Relaxed structures from a DFT study of the ligand transfer F* + WCl6 → Cl* + WFCl5, which hands Cl to a top Li atom (originally bonded to 5 F) on LiF(100)

They can include metastable forms and reference structures, such as a clean host or a free molecule. Learned potentials proposed many of the starting structures, and made any amorphous part.

A slab (Cl6F75Li75W), relaxed in r2SCAN+rVV10 with the first 60 atoms held:
157
Lattice="11.5842 0 0 -5.4514 10.2214 0 0 0 27.5" pbc="T T F"
F 0 0 6
F 2.726 0.682 6
F 5.452 1.363 6
F 8.177 2.044 6
F -0.681 2.726 6
F 2.045 3.407 6
F 4.77 4.088 6
F 7.496 4.77 6
F -1.363 5.451 6
F 1.363 6.133 6
F 4.089 6.814 6
F 6.814 7.496 6
F -2.044 8.177 6
F 0.682 8.859 6
F 3.407 9.54 6
Li 7.155 0.34 6.057
Li 9.881 1.022 6.057
Li 1.022 1.703 6.057
Li 3.748 2.385 6.057
Li 6.473 3.066 6.057
Li 9.199 3.748 6.058
Li 0.341 4.429 6.057
Li 3.066 5.111 6.057
Li 5.792 5.792 6.057
Li -3.066 6.473 6.057
Li -0.341 7.155 6.058
Li 2.385 7.836 6.057
Li 5.111 8.518 6.057
Li -3.748 9.199 6.057
Li -1.022 9.881 6.058
Li 0 0 7.998
F 7.155 0.341 8.009
Li 2.725 0.681 7.998
F 9.881 1.022 8.008
Li 5.451 1.363 7.999
F 1.023 1.704 8.008
Li 8.177 2.044 7.998
F 3.748 2.385 8.009
Li -0.682 2.725 7.998
F 6.474 3.067 8.008
Li 2.044 3.407 7.998
F 9.2 3.748 8.008
Li 4.77 4.088 7.998
F 0.341 4.429 8.008
Li 7.495 4.77 7.998
F 3.067 5.111 8.009
Li -1.363 5.451 7.998
F 5.793 5.792 8.008
Li 1.363 6.133 7.998
F -3.066 6.474 8.008
Li 4.088 6.814 7.998
F -0.34 7.155 8.008
Li 6.814 7.495 7.998
F 2.385 7.837 8.009
Li -2.045 8.177 7.998
F 5.111 8.518 8.008
Li 0.681 8.858 7.998
F -3.747 9.199 8.008
Li 3.407 9.54 7.998
F -1.022 9.881 8.008
F 0 0 9.994
Li 7.155 0.341 9.993
F 2.726 0.682 9.994
Li 9.881 1.023 9.993
F 5.451 1.364 9.994
Li 1.023 1.704 9.994
F 8.177 2.045 9.994
Li 3.748 2.385 9.994
F -0.68 2.726 9.994
Li 6.474 3.067 9.994
F 2.045 3.407 9.995
Li 9.2 3.748 9.994
F 4.77 4.088 9.994
Li 0.341 4.429 9.994
F 7.496 4.77 9.993
Li 3.067 5.11 9.994
F -1.362 5.451 9.994
Li 5.792 5.792 9.993
F 1.363 6.132 9.994
Li -3.066 6.473 9.993
F 4.088 6.814 9.994
Li -0.34 7.155 9.994
F 6.814 7.496 9.993
Li 2.385 7.836 9.993
F -2.044 8.177 9.994
Li 5.111 8.518 9.993
F 0.681 8.859 9.994
Li -3.748 9.2 9.993
F 3.407 9.54 9.994
Li -1.022 9.881 9.993
Li 0 0.001 11.987
F 7.153 0.342 11.977
Li 2.726 0.681 11.991
F 9.881 1.023 11.978
Li 5.451 1.364 11.989
F 1.023 1.704 11.981
Li 8.177 2.045 11.989
F 3.748 2.385 11.981
Li -0.68 2.726 11.991
F 6.473 3.066 11.979
Li 2.045 3.407 11.992
F 9.2 3.748 11.979
Li 4.771 4.089 11.991
F 0.341 4.429 11.98
Li 7.496 4.771 11.988
F 3.067 5.11 11.981
Li -1.362 5.452 11.989
F 5.791 5.791 11.978
Li 1.364 6.132 11.991
F -3.065 6.473 11.976
Li 4.089 6.814 11.987
F -0.34 7.154 11.979
Li 6.815 7.496 11.985
F 2.385 7.836 11.978
Li -2.044 8.177 11.987
F 5.11 8.519 11.977
Li 0.681 8.859 11.99
F -3.747 9.201 11.978
Li 3.406 9.541 11.987
F -1.022 9.881 11.979
Li 7.153 0.342 13.929
Li 9.881 1.024 13.929
Li 1.023 1.703 13.936
Li 3.749 2.385 13.935
Li 6.474 3.067 13.93
Li 9.201 3.748 13.93
Li 0.341 4.43 13.933
Li 3.068 5.111 13.936
Li 5.789 5.796 13.934
Li -3.065 6.474 13.93
Li -0.34 7.154 13.93
Li 2.384 7.836 13.929
Li 5.112 8.517 13.929
Li -3.752 9.201 13.933
Li -1.021 9.881 13.929
F 0 0.002 13.989
F 2.727 0.68 13.996
F 5.452 1.363 13.992
F 8.177 2.045 13.992
F -0.681 2.726 13.992
F 2.045 3.407 13.994
F 4.773 4.089 13.996
F 7.499 4.768 13.985
F -1.363 5.452 13.992
F 1.363 6.133 13.992
F 4.087 6.814 13.989
F 6.814 7.496 13.972
F -2.041 8.176 13.985
F 0.681 8.859 13.991
F 3.401 9.544 13.981
Cl 4.742 8.742 16.726
Cl 6.297 5.904 16.8
Cl -3.606 8.697 16.8
W 6.316 7.795 18.097
Cl 7.899 6.842 19.45
Cl 4.652 6.913 19.402
Cl 6.317 9.677 19.403

A slab (Cl6F75Li75W), relaxed in r2SCAN+rVV10 with the first 60 atoms held:
157
Lattice="11.5842 0 0 -5.4514 10.2214 0 0 0 27.5" pbc="T T F"
F 0 0 6
F 2.726 0.682 6
F 5.452 1.363 6
F 8.177 2.044 6
F -0.681 2.726 6
F 2.045 3.407 6
F 4.77 4.088 6
F 7.496 4.77 6
F -1.363 5.451 6
F 1.363 6.133 6
F 4.089 6.814 6
F 6.814 7.496 6
F -2.044 8.177 6
F 0.682 8.859 6
F 3.407 9.54 6
Li 7.155 0.34 6.057
Li 9.881 1.022 6.057
Li 1.022 1.703 6.057
Li 3.748 2.385 6.057
Li 6.473 3.066 6.057
Li 9.199 3.748 6.058
Li 0.341 4.429 6.057
Li 3.066 5.111 6.057
Li 5.792 5.792 6.057
Li -3.066 6.473 6.057
Li -0.341 7.155 6.058
Li 2.385 7.836 6.057
Li 5.111 8.518 6.057
Li -3.748 9.199 6.057
Li -1.022 9.881 6.058
Li 0 0 7.998
F 7.155 0.341 8.009
Li 2.725 0.681 7.998
F 9.881 1.022 8.008
Li 5.451 1.363 7.999
F 1.023 1.704 8.008
Li 8.177 2.044 7.998
F 3.748 2.385 8.009
Li -0.682 2.725 7.998
F 6.474 3.067 8.008
Li 2.044 3.407 7.998
F 9.2 3.748 8.008
Li 4.77 4.088 7.998
F 0.341 4.429 8.008
Li 7.495 4.77 7.998
F 3.067 5.111 8.009
Li -1.363 5.451 7.998
F 5.793 5.792 8.008
Li 1.363 6.133 7.998
F -3.066 6.474 8.008
Li 4.088 6.814 7.998
F -0.34 7.155 8.008
Li 6.814 7.495 7.998
F 2.385 7.837 8.009
Li -2.045 8.177 7.998
F 5.111 8.518 8.008
Li 0.681 8.858 7.998
F -3.747 9.199 8.008
Li 3.407 9.54 7.998
F -1.022 9.881 8.008
F 0 0 9.994
Li 7.155 0.34 9.994
F 2.726 0.682 9.994
Li 9.881 1.022 9.994
F 5.451 1.362 9.994
Li 1.022 1.704 9.994
F 8.178 2.044 9.994
Li 3.748 2.385 9.993
F -0.681 2.726 9.993
Li 6.474 3.066 9.993
F 2.044 3.408 9.994
Li 9.2 3.747 9.993
F 4.77 4.089 9.994
Li 0.341 4.429 9.993
F 7.496 4.77 9.993
Li 3.066 5.111 9.994
F -1.362 5.451 9.993
Li 5.792 5.793 9.993
F 1.363 6.133 9.994
Li -3.066 6.474 9.993
F 4.088 6.815 9.994
Li -0.34 7.155 9.993
F 6.814 7.496 9.994
Li 2.385 7.837 9.994
F -2.044 8.177 9.993
Li 5.11 8.518 9.994
F 0.682 8.858 9.994
Li -3.748 9.2 9.994
F 3.407 9.54 9.994
Li -1.022 9.88 9.994
Li 0 0.001 11.99
F 7.155 0.34 11.979
Li 2.726 0.682 11.989
F 9.881 1.023 11.98
Li 5.451 1.362 11.988
F 1.022 1.704 11.98
Li 8.178 2.044 11.988
F 3.747 2.385 11.978
Li -0.681 2.726 11.99
F 6.473 3.065 11.977
Li 2.044 3.408 11.99
F 9.201 3.747 11.977
Li 4.77 4.089 11.988
F 0.341 4.429 11.979
Li 7.496 4.77 11.985
F 3.066 5.112 11.979
Li -1.362 5.451 11.987
F 5.791 5.793 11.977
Li 1.363 6.134 11.991
F -3.065 6.474 11.976
Li 4.089 6.815 11.99
F -0.34 7.156 11.979
Li 6.814 7.496 11.989
F 2.385 7.836 11.98
Li -2.044 8.177 11.989
F 5.11 8.519 11.978
Li 0.682 8.858 11.991
F -3.747 9.201 11.978
Li 3.407 9.541 11.99
F -1.023 9.879 11.978
Li 7.156 0.34 13.932
Li 9.88 1.023 13.935
Li 1.023 1.704 13.932
Li 3.746 2.385 13.929
Li 6.477 3.068 13.928
Li 9.199 3.746 13.931
Li 0.342 4.43 13.931
Li 3.068 5.111 13.932
Li 5.789 5.79 13.931
Li -3.063 6.472 13.929
Li -0.341 7.155 13.934
Li 2.385 7.837 13.934
Li 5.109 8.52 13.929
Li -3.748 9.201 13.929
Li -1.024 9.879 13.93
F 0 0.001 13.992
F 2.725 0.681 13.991
F 5.448 1.359 13.985
F 8.178 2.041 13.987
F -0.679 2.727 13.993
F 2.045 3.407 13.992
F 4.768 4.091 13.987
F 7.498 4.768 13.972
F -1.36 5.455 13.985
F 1.364 6.133 13.993
F 4.091 6.815 13.994
F 6.814 7.5 13.982
F -2.045 8.176 13.993
F 0.681 8.859 13.992
F 3.407 9.54 13.992
Cl 6.274 2.802 16.74
Cl 9.3 3.944 16.772
Cl 6.782 6.006 16.837
W 7.453 4.218 18.105
Cl 8.11 2.434 19.384
Cl 5.607 4.477 19.436
Cl -2.938 5.631 19.456
